Computed values

Compound & System & Theory & Remark & Result \\
\hline
Si(111):H (one H per top Si atom) after exchange of 7.8 H per nm² for F & one impact of a neutral 25 eV Ar atom, perpendicular incidence, path 1.72 Å from F lying 1.6 Å above the top and 1.72 Å from Si lying at the top itself, slab temperature 0 K, at the time of largest force on the projectile & r2SCAN molecular dynamics & one trajectory, not a mean & force on the incident particle 30.3 eV/Å; projectile distance to the closest silicon atom 1.61 Å; kinetic energy of the projectile 5.21 eV \\
adsorbate-free monoclinic HfO$_{2}$(-111) & one impact of a neutral 25 eV O atom, incidence along the surface normal, lateral distance 0.80 Å to the O atom 1.2 Å below the top and 1.59 Å to the Hf atom 1.2 Å below the top, slab temperature 0 K, at peak projectile force & r2SCAN molecular dynamics & one trajectory, not a mean & force on the incident particle 36.0 eV/Å; projectile distance to the closest oxygen atom 1.06 Å; depth of the projectile relative to the highest host atom (positive below, negative above) 0.67 Å; kinetic energy of the projectile 15.01 eV \\